First-principles data

Formula  Space group  Case  Functional  Remark  Result
Li<sub>2</sub>GeAs<sub>2</sub>  Fdd2  -  r2SCAN+rVV10  -  magnetic moment 0.00 μB/atom
KLaSn2Te2O12  P312  temperature: 300  Boltzmann equation in r2SCAN  -  mean lattice thermal conductivity at 300 K by the Boltzmann equation in r2SCAN 3.98 W/(m K); lattice thermal conductivity in r2SCAN at 300 K in the worst direction 0.89 W/(m K); ratio of the lattice thermal conductivity in r2SCAN at 300 K in the best direction to that in the worst 6.2; mean width of the phonons, as a share of their frequency, in r2SCAN at 300 K 1.3 %; share of the lattice thermal conductivity that is tunnelling between modes at 300 K by the Boltzmann equation in r2SCAN 4.97 %
Sm3MgAlS7  P63  -  HSE06  4f levels left out  calculated least direct gap 3.77 eV
MgNiO<sub>2</sub>  P4/mmm  temperature: 300, grain: 20  HSE06  without scattering by spins  lattice thermal conductivity in its best direction at 300 K by the Boltzmann equation in HSE06 44.38 W/(m K); mean lattice thermal conductivity with one isotope of each element at 300 K by the Boltzmann equation in HSE06 45.41 W/(m K); lattice thermal conductivity along a at 300 K by the Boltzmann equation in HSE06 44.38 W/(m K); lattice thermal conductivity along b at 300 K by the Boltzmann equation in HSE06 44.38 W/(m K); lattice thermal conductivity along c at 300 K by the Boltzmann equation in HSE06 40.66 W/(m K)